According to DFT-PBE, SnSi2CGe2 (space group P3m1) has a volume of 20 Å³ per atom.
At the PET-OMat-S (machine-learned potential) level, half-Heusler LuNiBi shows a volume of 22 Å³ per atom.